Calculations on CaMgTe2 (space group P3m1, no. 156) with AFQMC on cohesion (against r²SCAN+rVV10) yield a correction by AFQMC to the cohesive energy of -0.22 eV per atom. With AFQMC on cohesion (against r²SCAN+rVV10), we obtain for Y2SnSe4 (space group C2/m, no. 12) a correction by AFQMC to the cohesive energy of -0.05 eV per atom. With AFQMC on cohesion (against r²SCAN), we obtain for MgBeAlNbN4 (space group Pc, no. 7) a correction by AFQMC to the cohesive energy of 0.03 eV per atom.